Q: What does r2SCAN meta-GGA give for solute Ta at the Σ9 (111)/($\bar{1}$$\bar{1}$5) asymmetric grain boundary ([1$\bar{1}$0] tilt axis) in fcc copper (1 solute atom per 1.00 nm²) (remark: not checked against measurements)?
A: The free-surface segregation energy from a substitutional site in bulk Cu (negative if bound) (solute left where the cleavage finds it) is 0.44 eV.